First-principles data

When AlAuCa₄ (P2₁/m) is calculated with r2SCAN, the ⟨q_Bader⟩(Ca) is 1.24 e, the ⟨q_Bader⟩(Au) is -2.33 e and the ⟨q_Bader⟩(Al) is -2.62 e.

When HfMg₂Sc₂ (I4/mmm) is calculated with r2SCAN, the ⟨q_Bader⟩(Sc) is 1.04 e, the ⟨q_Bader⟩(Mg) is -0.33 e and the ⟨q_Bader⟩(Hf) is -1.43 e.

We ran r2SCAN on In5S8 (F-43m) and found that its ⟨q_Bader⟩(In) is 1.43 e and its ⟨q_Bader⟩(S) is -0.89 e.

When phenakite-type BeP₂N₄ is calculated with r2SCAN, the ⟨q_Bader⟩(Be) is 1.74 e, the ⟨q_Bader⟩(P) is 3.65 e and the ⟨q_Bader⟩(N) is -2.26 e.

We ran r2SCAN+U on CrSi₄O₁₀ (P1̄) and found that its ⟨q_Bader⟩(Cr) is 2.12 e, its ⟨q_Bader⟩(Si) is 3.35 e and its ⟨q_Bader⟩(O) is -1.55 e.

When Rb6SnF12 (R-3) is calculated with r2SCAN, the ⟨q_Bader⟩(Rb) is 0.91 e, the ⟨q_Bader⟩(Sn) is 2.82 e and the ⟨q_Bader⟩(F) is -0.69 e.

We ran r2SCAN on Ga₂Ba₂O₅ (Imma) and found that its ⟨q_Bader⟩(Ba) is 1.55 e, its ⟨q_Bader⟩(Ga) is 1.90 e and its ⟨q_Bader⟩(O) is -1.38 e.

We ran r2SCAN on Sn₆GaLa₃ (Cmmm) and found that its ⟨q_Bader⟩(La) is 1.36 e, its ⟨q_Bader⟩(Ga) is -0.35 e and its ⟨q_Bader⟩(Sn) is -0.62 e.

We ran r2SCAN on Co4Ir5 (Immm) and found that its ⟨q_Bader⟩(Co) is 0.40 e and its ⟨q_Bader⟩(Ir) is -0.32 e.

When Nb₂CoO₆ (C2/m) is calculated with r2SCAN+U, the ⟨q_Bader⟩(Co) is 1.48 e, the ⟨q_Bader⟩(Nb) is 2.88 e and the ⟨q_Bader⟩(O) is -1.21 e.

We ran r2SCAN on Th2TiN4 (Cmce) and found that its ⟨q_Bader⟩(Th) is 2.43 e, its ⟨q_Bader⟩(Ti) is 2.07 e and its ⟨q_Bader⟩(N) is -1.73 e.

We ran r2SCAN on Pt₆ScSb (P4/mmm) and found that its ⟨q_Bader⟩(Sc) is 1.74 e, its ⟨q_Bader⟩(Pt) is -0.46 e and its ⟨q_Bader⟩(Sb) is 1.04 e.

When monoclinic ZnAs₂ is calculated with r2SCAN, the ⟨q_Bader⟩(Zn) is 0.57 e and the ⟨q_Bader⟩(As) is -0.28 e.

When SnYLa₂N (P4/mmm) is calculated with r2SCAN+rVV10, the ⟨q_Bader⟩(La) is 1.26 e, the ⟨q_Bader⟩(Y) is 1.49 e, the ⟨q_Bader⟩(Sn) is -2.07 e and the ⟨q_Bader⟩(N) is -1.94 e.

We ran r2SCAN on Ga₆RuSr₂ (P3̄m1) and found that its ⟨q_Bader⟩(Sr) is 1.31 e, its ⟨q_Bader⟩(Ru) is -0.91 e and its ⟨q_Bader⟩(Ga) is -0.29 e.

When Ni₉V₂Ge (P4/mmm) is calculated with r2SCAN, the ⟨q_Bader⟩(V) is 1.15 e, the ⟨q_Bader⟩(Ni) is -0.27 e and the ⟨q_Bader⟩(Ge) is 0.14 e.